Simulation summary

[r²SCAN] tetragonal In4CuMg (I4/mcm), neutral copper-on-indium antisite (Cu_{In}), 24 atoms/cell: density of states within about 0.4 eV of the Fermi level = 0.330 states/eV per atom
[LDA] monoclinic HgIn4Te3 (P2/c): density of states within about 0.4 eV of the Fermi level = 0.385 states/eV per atom
[OFR2] Co2PtTe4 (Fd-3m), neutral Pt vacancy, 28-atom cell: density of states within about 0.4 eV of the Fermi level = 0.470 states/eV per atom
[r²SCAN] orthorhombic GaInSb2 (C222): density of states within about 0.4 eV of the Fermi level = 0.394 states/eV per atom